{"formula": "ZrSn2", "sg": "Cmcm", "xc": "HSE06", "V/N [Å3/atom]": 22.8}
{"formula": "Be3WN4", "sg": "I-42m", "xc": "HSE06", "V/N [Å3/atom]": 8.9}
{"formula": "La4Zn2NbVO12", "sg": "P-1, triclinic", "xc": "r²SCAN", "V/N [Å3/atom]": 12.7}
{"formula": "PdAu3Re4N8", "sg": "P63/mmc, hexagonal", "xc": "GGA-PBEsol", "V/N [Å3/atom]": 11.4}
{"formula": "KCoGa4", "sg": "Pmma", "xc": "r2SCAN+rVV10", "V/N [Å3/atom]": 19.9}
{"formula": "Na8Mg2In4SnGeTeSe4S11", "sg": "P1, triclinic", "xc": "r²SCAN", "V/N [Å3/atom]": 27.5}
{"formula": "Na3Al3Sb4", "sg": "I-43d, cubic", "xc": "r²SCAN", "V/N [Å3/atom]": 25.5}
{"formula": "CaPtSiO5", "sg": "Pbam, orthorhombic", "xc": "r²SCAN", "V/N [Å3/atom]": 10.9}
{"formula": "VReO6", "sg": "R3, rhombohedral", "xc": "r2SCAN+U", "V/N [Å3/atom]": 12.2}
{"formula": "Sc2Co21B6", "sg": "Fm-3m, cubic", "xc": "r²SCAN", "V/N [Å3/atom]": 10.1}
{"formula": "Fe2CoNiSb8", "sg": "P-1, triclinic", "xc": "r²SCAN", "V/N [Å3/atom]": 20.6}
{"formula": "Cu2HgSnSe2S2", "sg": "C2", "xc": "HSE06", "V/N [Å3/atom]": 23.2}